Task: estimate the VASP (mBJ) result for a 4-µm-thick layer of hexagonal (2H) carbon with a dopant density of 1 × 10^16 cm^-3 (remark: an upper limit).
Answer: log₁₀ tunnelling current density at breakdown -20 A/cm²

Task: estimate the VASP (PBE) result for a 2H-SiC film 10 microns thick doped at 5 x 10^16 cm^-3 (remark: an upper limit).
Answer: log₁₀ tunnelling current density at breakdown -20 A/cm²